{"formula": "hexagonal Ca3CoIn3Sn2", "sg": "P-62m", "xc": "r2SCAN", "remark": "With all its spins parallel, the crystal lies 80 meV per spin above this order in r2SCAN, which is far less than in the model. So its spins don't follow the model, and none of these values can be relied on", "average Co spin magnetic moment within the atomic sphere [μB]": 1.37}